| crystal | space group | case | method | remark | substitutional energy [eV] |
|---|---|---|---|---|---|
| niggliite (SnPt) | - | substitutional arsenic on the tin site, 1 in 24 | r²SCAN | - | 0.88 |
| orthorhombic Bi3Ca5O | Fmmm, no. 69 | substitutional arsenic on the bismuth site (9-fold site), 1 in 12 | r²SCAN | - | -0.67 |
| orthorhombic AgPS | Pnma, no. 62 | substitutional selenium on the sulfur site, 1 in 8 | HSE | - | 0.19 |
| rhombohedral SnIn2SrO6 | R3, no. 146 | substitutional calcium on the strontium site, 1 in 4 | optB88-vdW | doubtful: it includes the strain energy of another functional's geometry | -0.24 |
| cubic GaNi4Sc | F-43m, no. 216 | substitutional gold on the nickel site, 1 in 16 | HSE | - | 0.38 |
| Ti2CSi MAX phase | - | substitutional bismuth on the silicon site, 1 in 8 | DFT-LDA | - | 1.40 |
| triclinic V2O3F3 | P1, no. 1 | substitutional niobium on the vanadium site (site 1 of 4), 1 in 12 | r2SCAN+rVV10 | doubtful: it includes the strain energy of another functional's geometry | -1.36 |
| rhombohedral MoW4S10 | R3m, no. 160 | substitutional iodine on the sulfur site (site 5 of 10), 1 in 30 | DFT-LDA | doubtful: it includes the strain energy of another functional's geometry | 1.91 |
| Ba4Sb3 | I-43d | Cs substituting for Ba, 1 in 16 | LAK | doubtful: it includes the strain energy of another functional's geometry | 2.01 |
| tetragonal Sn6Ru4Y | I-42m, no. 121 | substitutional bismuth on the tin site (site 1 of 2), 1 in 18 | MS-B86bl | doubtful: it includes the strain energy of another functional's geometry | 0.38 |
| Pt5Se6Te4 | P-3m1 | Ga substituting for Pt (next to 3 Se and 3 Te), 1 in 20 | r2SCAN+SOC | doubtful: it includes the strain energy of another functional's geometry | -0.08 |
| Nb4AsP3 | Cm | C substituting for As (site 1 of 2), 1 in 4 | r²SCAN | - | 2.11 |
| tetragonal Al2Ga5InN8 | P-4m2, no. 115 | substitutional silicon on the nitrogen site (next to 1 Al and 3 Ga), 1 in 16 | TM | doubtful: it includes the strain energy of another functional's geometry | 5.13 |
| orthorhombic GaNb3C | Cmcm, no. 63 | substitutional hafnium on the niobium site (14-fold site), 1 in 18 | optPBE-vdW | doubtful: it includes the strain energy of another functional's geometry | -0.27 |
| Sr3Ag3Zn8 | C2/m | Ga substituting for Zn (5-fold site), 1 in 16 | r2SCAN+D4 | doubtful: it includes the strain energy of another functional's geometry | -0.41 |
| cubic tantalum(IV) carbide | - | substitutional copper on the tantalum site, 1 in 16 | r²SCAN | doubtful | 4.42 |
| hexagonal ZrHfCS | P-6m2, no. 187 | substitutional phosphorus on the sulfur site (next to 6 Hf), 1 in 8 | HSE | - | 0.72 |
| cubic BAs | F-43m | Au substituting for B, 1 in 27 | GGA-PBEsol | - | 3.19 |
| ZrS3 | P21/m | Mn substituting for S (site 1 of 3), 1 in 24 | rVV10 | doubtful | 1.21 |
| hexagonal ScLuLa2O6 | P-6m2, no. 187 | substitutional fluorine on the oxygen site (next to 3 Lu), 1 in 24 | r²SCAN | doubtful: the cell, or its vacuum, may be too small for this result | 0.81 |
| In2Ga2S3Te | Pm | Hg substituting for In (6-fold site), 1 in 8 | GGA-PBEsol | doubtful: it relaxed to a cell whose proportions differ from the given one's by over 8% | 0.70 |
| chalcopyrite-type zinc silicon diphosphide | - | substitutional germanium on the silicon site, 1 in 8 | GGA-PBEsol | - | 0.45 |
| tetragonal RhIr6V | P4/mmm, no. 123 | substitutional tantalum on the vanadium site, 1 in 4 | r²SCAN | - | -0.45 |
| orthorhombic ScAcO3 | Imma, no. 74 | substitutional zirconium on the actinium site, 1 in 8 | r²SCAN | - | 3.41 |